Ga₄PNSb₂ [#25] by GGA-PBEsol => formation energy -0.02 eV/atom
ZnAgSr₂ [#38] by GGA-PBEsol => density of states within about 0.2 eV of the Fermi level 0.643 states/eV per atom, mean Fermi velocity 4.303 10⁵ m/s, shear modulus (Hill average) 13.28 GPa, Young's modulus (Hill average) 34.58 GPa, Poisson's ratio (Hill average) 0.302, longitudinal speed of sound in a polycrystal 3.129 km/s
K₂TeBr₄ [#139] by DFT-LDA (remark: without LO-TO splitting) => highest zone-center phonon frequency 170 cm-1
Cd2Al3InO8 [R-3m] by r²SCAN => static dielectric constant 9.9
ZrV2S4Se2 [P-3m1], -2.25% biaxial strain in the (0001) plane by DFT-LDA => net magnetic moment 0.05 μB/atom
gamma-CuTi [#129], (110)-plane biaxial strain: -3% by SevenNet-l3i5 (machine-learned potential) => energy relative to the unstrained cell 20.68 meV/atom, mean in-plane stress, positive in tension -7.981 GPa
Zn₂CdMgO₄ [#38] by r²SCAN => lattice constant a 3.316 Å, lattice constant b 7.840 Å, lattice constant c 8.254 Å, density 5.130 g/cm³, mean distance to the nearest neighbour 1.986 Å
Na₂KP [#59] by GGA-PBEsol => computed smallest direct gap 0.288 eV
Al₂PtRu [#123] by optPBE-vdW => lowest optical phonon at the zone centre (negative if imaginary) 118.5 cm⁻¹
Au₄AgMg₂ [#139] by HSEsol => volume 18.3 Å³/atom
ZrTeS₄ [#10] by MGGAC => hole mass (harmonic mean over directions) 0.235 m_e
ZnCu₂SiS₃Te [#8] by PET-OMat-S (machine-learned potential) => volume 20.3 Å³/atom